{"formula": "a regular Si-Si bond near the interface of SiO2 on Si0.75Ge0.25(001) strained to Si", "case": "1.6 Å into the Si0.75Ge0.25 from interface 1, total charge 0, reaction: Si-Si + H2S → Si-SH + H-Si", "xc": "RPBE", "remark": "one path at one site in one model; an end point may not be fully relaxed; more than one step, with one saddle converged; not checked against measurements", "energy of the transition state relative to the neutral site alone and H2S in the gas [eV]": 3.67}
{"formula": "Co at the coincidence interface of Ir(111) with N-terminated wurtzite AlN(000-1)", "case": "one solute atom per 0.77 nm², matched at 4:3 surface cells, rotated by 30°, AlN strained by 1% and 1%", "xc": "RPBE", "remark": "not checked against measurements; an idealized interface, with no sites tried inside the AlN", "segregation energy from a substitutional site in bulk Ir (negative if bound) (most stable site) [eV]": -0.14}